Simulation summary

| crystal | symmetry | case | functional | E_f [eV] |
|---|---|---|---|---|
| InMnV₆ | #200 | neutral In-on-Mn antisite defect (In_Mn), 32-atom cell, chemical potentials of the pure elements | r2SCAN+rVV10 | 0.0 |